Crystal; Symmetry; System; Functional; Remark; Result
intermetallic Cd2LuPt; Cmcm; -; DFT-r2SCAN; -; "ρ 11.68 g/cm3; mean nearest-neighbor separation 2.817 Å; length of lattice vector a 4.017 Å; lattice parameter b 9.684 Å; lattice parameter c 8.693 Å; average Lu-site bond length (13 nearest neighbors) 3.227 Å"
barium cobalt silver nitride Ba2CoAgN; P4/mmm; -; DFT-PBEsol; without LO-TO splitting; highest Γ-point phonon frequency 805 cm^-1
LiAgGeN2; P-4m2; -; SevenNet-l3i5 (machine-learned potential); without LO-TO splitting; highest Γ-point phonon frequency 697 cm^-1
intermetallic Ni7CoIn4; P-6m2; -; MACE-MPA-0 (machine-learned potential); -; wavenumber of the lowest-lying optical phonon at the Brillouin zone centre (negative if imaginary) -71.32 cm^-1
Sb2Ga2SSe5; P-3m1; +0.5% uniaxial strain along [11-20]; vdW-DF-cx; -; electronic density of states near the Fermi level (within about 0.2 eV) 0.164 states/eV per atom
hafnium vanadium nitride Hf3V4N7; C2/m; -; DFT-HSE06; -; average volume per atom 10.1 A^3/atom
CuAgCdSiSe2Te2; Aem2; -; HLE17; -; electron band mass 0.14 m0
titanium vanadium oxide TiVO4; I-4m2; -; DFT-PBEsol; -; E_f -2.77 eV atom⁻¹